Calculated properties

When CaMgIn (space group Pnma, no. 62) is calculated with HSE06, the density of states within about 0.4 eV of the Fermi energy is 0.501 states/eV per atom.

When Sr2Rh4ZnSn3 (space group P-4m2) is calculated with HSE06, the stiffness matrix element C33 is 136.1 GPa, the stiffness matrix element C44 is 33.58 GPa and the polycrystalline Poisson's ratio ν (Hill average) is 0.357.

We ran SG4 on a magnesium-on-gallium substitution (site 1 of 4) in Ga4PSb3 (space group R3m, no. 160) (on 1 of 16 sublattice sites) (remark: doubtful: it includes the strain energy of another functional's geometry) and found that its substitution energy E_sub is 0.5 eV.

We ran r2SCAN+D3(BJ)-ATM+SOC on the (100) facet of Sc4TiSb5 (space group I4/mmm, no. 139) (8.1 Å thick layer) and found that its workfunction is 4.1 eV.